{"compound": "Ca2LaFe3O8", "space_group": "Pmc21", "method": "r2SCAN+U", "shear modulus [GPa]": 67.3, "Young's modulus [GPa]": 175, "Poisson ratio": 0.30, "density [g/cm³]": 4.94, "hydrostatic bulk modulus [GPa]": 149, "universal anisotropy index": 0.06}
{"compound": "MnPd7", "space_group": "Cmmm", "method": "r²SCAN", "remark": "metallic, and in good metals electrons carry most of the heat", "bulk over shear modulus": 2.82, "longitudinal sound speed [km/s]": 4.79, "transverse sound speed [km/s]": 2.35, "mean sound speed [km/s]": 2.64, "Debye temperature [K]": 320, "minimum lattice thermal conductivity [W/(m K)]": 0.87}
{"compound": "Ag4BeF6", "space_group": "Cc", "method": "r2SCAN + spin-orbit coupling", "valence spin splitting [meV]": 23, "valence spin splitting coefficient α [eV Å]": 0.12, "conduction spin splitting [meV]": 0.00}
{"compound": "Nb2VB6", "space_group": "P6/mmm", "method": "r²SCAN", "interband ε2 (0.5 eV)": 119, "interband ε2 (0.75 eV)": 68, "interband ε2 (1 eV)": 47, "interband ε2 (1.25 eV)": 31, "interband ε2 (1.5 eV)": 23, "interband ε2 (2 eV)": 17}
{"compound": "YScAl", "space_group": "P-62m", "method": "r²SCAN", "nearest neighbours (Sc–Al) [Å]": 2.88, "nearest neighbours (Y–Al) [Å]": 3.17}
{"compound": "Ru5Sc2GeB2", "space_group": "P4/mbm, no. 127", "method": "r²SCAN", "colour CIELAB (L*)": 69, "colour CIELAB (a*)": 6, "colour CIELAB (b*)": -5, "colour CIELAB (C*)": 7}
{"compound": "Al9CrO18B2", "space_group": "P1, no. 1", "method": "r2SCAN+U", "gap slope with pressure [meV/GPa]": 24.0, "calculated gap slope with log volume [eV]": -4.10, "calculated least direct gap slope with log volume [eV]": -4.09, "log moment slope with log volume": 0.10, "hydrostatic bulk modulus [GPa]": 171}
{"compound": "C15H5BBr6F2N2", "space_group": "C2/c", "method": "r2SCAN+rVV10", "nearest neighbours (C–H) [Å]": 1.08, "nearest neighbours (C–N) [Å]": 1.34, "nearest neighbours (B–F) [Å]": 1.38, "nearest neighbours (C–C) [Å]": 1.39, "nearest neighbours (C–Br) [Å]": 1.85}